First-principles data

- Y5NbZn6 (Immm): PET-MAD-S 1.6 (machine-learned potential) lowest optical phonon at the zone centre (negative if imaginary) 27.11 cm⁻¹